LaIrGe (I4<sub>1</sub>md, tetragonal) by r2SCAN meta-GGA → mean on-site force constant Φ<sub>ii</sub> of La 75 N/m, mean on-site force constant Φ<sub>ii</sub> of Ir 131 N/m, mean on-site force constant Φ<sub>ii</sub> of Ge 154 N/m
HgIn<sub>4</sub>P<sub>4</sub>S (R3m, rhombohedral) by r²SCAN+rVV10 → mean on-site force constant Φ<sub>ii</sub> of Hg 69 N/m, mean on-site force constant Φ<sub>ii</sub> of In 149 N/m, mean on-site force constant Φ<sub>ii</sub> of P 168 N/m, mean on-site force constant Φ<sub>ii</sub> of S 109 N/m
SrAu<sub>2</sub>S<sub>4</sub> (I4<sub>1</sub>/a, tetragonal) by r2SCAN meta-GGA → mean on-site force constant Φ<sub>ii</sub> of Sr 74 N/m, mean on-site force constant Φ<sub>ii</sub> of Au 235 N/m, mean on-site force constant Φ<sub>ii</sub> of S 145 N/m
Ba<sub>2</sub>ScGaO<sub>5</sub> (Imma, orthorhombic) by r2SCAN meta-GGA → mean on-site force constant Φ<sub>ii</sub> of Ba 116 N/m, mean on-site force constant Φ<sub>ii</sub> of Sc 215 N/m, mean on-site force constant Φ<sub>ii</sub> of Ga 378 N/m, mean on-site force constant Φ<sub>ii</sub> of O 163 N/m
Sr<sub>3</sub>Ga<sub>3</sub>Ge<sub>2</sub>SbO<sub>14</sub> (P321, trigonal) by r2SCAN meta-GGA → mean on-site force constant Φ<sub>ii</sub> of Sr 105 N/m, mean on-site force constant Φ<sub>ii</sub> of Ga 361 N/m, mean on-site force constant Φ<sub>ii</sub> of Ge 609 N/m, mean on-site force constant Φ<sub>ii</sub> of Sb 609 N/m, mean on-site force constant Φ<sub>ii</sub> of O 249 N/m
NaH<sub>2</sub>PO<sub>4</sub>·2H<sub>2</sub>O (P2<sub>1</sub>2<sub>1</sub>2<sub>1</sub>, orthorhombic) by r2SCAN meta-GGA → mean on-site force constant Φ<sub>ii</sub> of Na 55 N/m, mean on-site force constant Φ<sub>ii</sub> of H 243 N/m, mean on-site force constant Φ<sub>ii</sub> of P 1055 N/m, mean on-site force constant Φ<sub>ii</sub> of O 453 N/m
K<sub>2</sub>C<sub>2</sub>O<sub>4</sub> (Pbam, orthorhombic) by r2SCAN meta-GGA → mean on-site force constant Φ<sub>ii</sub> of K 42 N/m, mean on-site force constant Φ<sub>ii</sub> of C 842 N/m, mean on-site force constant Φ<sub>ii</sub> of O 401 N/m
WMo (Cmmm, orthorhombic) by r2SCAN meta-GGA → mean on-site force constant Φ<sub>ii</sub> of W 274 N/m, mean on-site force constant Φ<sub>ii</sub> of Mo 251 N/m
Cu2MnSnTe3S (Cm) by r²SCAN+rVV10 → mean on-site force constant Φ<sub>ii</sub> of Cu 65 N/m, mean on-site force constant Φ<sub>ii</sub> of Mn 92 N/m, mean on-site force constant Φ<sub>ii</sub> of Sn 151 N/m, mean on-site force constant Φ<sub>ii</sub> of Te 117 N/m, mean on-site force constant Φ<sub>ii</sub> of S 131 N/m
Rb2CuTaS4 (Fddd) by r²SCAN+rVV10 → mean on-site force constant Φ<sub>ii</sub> of Rb 26 N/m, mean on-site force constant Φ<sub>ii</sub> of Cu 83 N/m, mean on-site force constant Φ<sub>ii</sub> of Ta 460 N/m, mean on-site force constant Φ<sub>ii</sub> of S 142 N/m
SrTi<sub>2</sub>O<sub>5</sub> (C2, monoclinic) by r2SCAN meta-GGA → mean on-site force constant Φ<sub>ii</sub> of Sr 91 N/m, mean on-site force constant Φ<sub>ii</sub> of Ti 398 N/m, mean on-site force constant Φ<sub>ii</sub> of O 208 N/m
NbO(PO<sub>4</sub>) (P4/n, tetragonal) by r2SCAN meta-GGA → mean on-site force constant Φ<sub>ii</sub> of Nb 599 N/m, mean on-site force constant Φ<sub>ii</sub> of P 987 N/m, mean on-site force constant Φ<sub>ii</sub> of O 345 N/m
M-GdTaO<sub>4</sub> by r2SCAN meta-GGA → mean on-site force constant Φ<sub>ii</sub> of Gd 214 N/m, mean on-site force constant Φ<sub>ii</sub> of Ta 616 N/m, mean on-site force constant Φ<sub>ii</sub> of O 227 N/m
Sr(N<sub>3</sub>)<sub>2</sub> (Fddd, orthorhombic) by r2SCAN meta-GGA → mean on-site force constant Φ<sub>ii</sub> of Sr 98 N/m, mean on-site force constant Φ<sub>ii</sub> of N 707 N/m
NbO-type WN by r2SCAN meta-GGA → mean on-site force constant Φ<sub>ii</sub> of W 271 N/m, mean on-site force constant Φ<sub>ii</sub> of N 296 N/m
Fe2TiO5 (C2/c) by r²SCAN+U → mean on-site force constant Φ<sub>ii</sub> of Fe 251 N/m, mean on-site force constant Φ<sub>ii</sub> of Ti 281 N/m, mean on-site force constant Φ<sub>ii</sub> of O 203 N/m